DFT results

* an isolated pair of neutral O and Ar atoms, lowest electronic state found, spin-unrestricted: scalar-relativistic r2SCAN expectation value of S² (0.8 Å apart) 0.00, expectation value of S² (0.9 Å apart) 0.00, expectation value of S² (1 Å apart) 0.00, expectation value of S² (1.1 Å apart) 0.00, expectation value of S² (1.2 Å apart) 0.00, expectation value of S² (1.3 Å apart) 0.00
* Cd–Os pair (neutral atoms, isolated), different orbitals for different spins, lowest state found: scalar-relativistic r2SCAN expectation value of S² (0.4 Å apart) 6.01, expectation value of S² (0.45 Å apart) 2.01, expectation value of S² (0.5 Å apart) 0.80, expectation value of S² (0.6 Å apart) 0.84, expectation value of S² (0.7 Å apart) 0.00, expectation value of S² (0.8 Å apart) 2.01
* an isolated pair of neutral H and Cu atoms, lowest electronic state found, spin-unrestricted: scalar-relativistic r2SCAN expectation value of S² (1.2 Å apart) 0.00
* an isolated pair of neutral Te and I atoms, lowest electronic state found, spin-unrestricted: scalar-relativistic r2SCAN expectation value of S² (0.35 Å apart) 3.75, expectation value of S² (0.4 Å apart) 3.76, expectation value of S² (0.45 Å apart) 0.75, expectation value of S² (0.5 Å apart) 0.75, expectation value of S² (0.6 Å apart) 3.76, expectation value of S² (0.7 Å apart) 3.76
* Cr–Hf pair (neutral atoms, isolated), different orbitals for different spins, lowest state found: scalar-relativistic r2SCAN expectation value of S² (0.7 Å apart) 0.00, expectation value of S² (0.8 Å apart) 0.00, expectation value of S² (0.9 Å apart) 0.00, expectation value of S² (1 Å apart) 0.00, expectation value of S² (1.1 Å apart) 0.00, expectation value of S² (1.2 Å apart) 0.00
* Cu–Xe pair (neutral atoms, isolated), different orbitals for different spins, lowest state found: scalar-relativistic r2SCAN expectation value of S² (0.7 Å apart) 0.75, expectation value of S² (0.8 Å apart) 0.76, expectation value of S² (0.9 Å apart) 0.75, expectation value of S² (1 Å apart) 0.75, expectation value of S² (1.1 Å apart) 0.75, expectation value of S² (1.2 Å apart) 0.75
* an isolated pair of neutral Ar atoms, lowest electronic state found, spin-unrestricted: scalar-relativistic r2SCAN expectation value of S² (2.8 Å apart) 0.00, expectation value of S² (3 Å apart) 0.00, expectation value of S² (3.25 Å apart) 0.00
* Ar–Pd pair (neutral atoms, isolated), different orbitals for different spins, lowest state found: scalar-relativistic r2SCAN expectation value of S² (0.25 Å apart) 2.01, expectation value of S² (0.3 Å apart) 2.01, expectation value of S² (0.35 Å apart) 2.15, expectation value of S² (0.4 Å apart) 0.00, expectation value of S² (0.45 Å apart) 0.00, expectation value of S² (0.5 Å apart) 0.00
* Kr–Sb pair (neutral atoms, isolated), different orbitals for different spins, lowest state found: scalar-relativistic r2SCAN expectation value of S² (1.3 Å apart) 0.76, expectation value of S² (1.4 Å apart) 0.76, expectation value of S² (1.5 Å apart) 0.76, expectation value of S² (1.6 Å apart) 0.76, expectation value of S² (1.8 Å apart) 0.76, expectation value of S² (2 Å apart) 0.76
* an isolated pair of neutral Ni and Se atoms, lowest electronic state found, spin-unrestricted: scalar-relativistic r2SCAN expectation value of S² (1.2 Å apart) 2.01, expectation value of S² (1.3 Å apart) 2.01, expectation value of S² (1.4 Å apart) 2.01, expectation value of S² (1.5 Å apart) 2.01, expectation value of S² (1.6 Å apart) 2.01, expectation value of S² (1.8 Å apart) 2.01
* B–C pair (neutral atoms, isolated), different orbitals for different spins, lowest state found: scalar-relativistic r2SCAN expectation value of S² (0.6 Å apart) 0.76, expectation value of S² (0.7 Å apart) 0.77, expectation value of S² (0.8 Å apart) 0.77, expectation value of S² (0.9 Å apart) 0.76, expectation value of S² (1 Å apart) 3.76, expectation value of S² (1.1 Å apart) 3.76
* Ne–Ir pair (neutral atoms, isolated), different orbitals for different spins, lowest state found: scalar-relativistic r2SCAN expectation value of S² (0.25 Å apart) 0.76, expectation value of S² (0.3 Å apart) 0.76, expectation value of S² (0.35 Å apart) 0.76, expectation value of S² (0.4 Å apart) 0.76, expectation value of S² (0.45 Å apart) 0.76, expectation value of S² (0.5 Å apart) 0.76
* Li–Tl pair (neutral atoms, isolated), different orbitals for different spins, lowest state found: scalar-relativistic r2SCAN expectation value of S² (0.4 Å apart) 2.01, expectation value of S² (0.45 Å apart) 2.01, expectation value of S² (0.5 Å apart) 2.01, expectation value of S² (0.6 Å apart) 2.01, expectation value of S² (0.7 Å apart) 2.01, expectation value of S² (0.8 Å apart) 2.01
* Be–Mo pair (neutral atoms, isolated), different orbitals for different spins, lowest state found: scalar-relativistic r2SCAN expectation value of S² (0.8 Å apart) 2.03, expectation value of S² (0.9 Å apart) 2.05, expectation value of S² (1 Å apart) 2.08, expectation value of S² (1.1 Å apart) 2.15, expectation value of S² (1.2 Å apart) 2.32, expectation value of S² (1.3 Å apart) 2.14
* Sc–Lu pair (neutral atoms, isolated), different orbitals for different spins, lowest state found: scalar-relativistic r2SCAN expectation value of S² (0.3 Å apart) 2.01, expectation value of S² (0.35 Å apart) 2.01, expectation value of S² (0.4 Å apart) 2.13, expectation value of S² (0.45 Å apart) 2.07, expectation value of S² (0.5 Å apart) 2.03, expectation value of S² (0.6 Å apart) 2.00
* Ca–Y pair (neutral atoms, isolated), different orbitals for different spins, lowest state found: scalar-relativistic r2SCAN expectation value of S² (2 Å apart) 3.82, expectation value of S² (2.2 Å apart) 3.78, expectation value of S² (2.4 Å apart) 3.83, expectation value of S² (2.6 Å apart) 1.90, expectation value of S² (2.8 Å apart) 1.93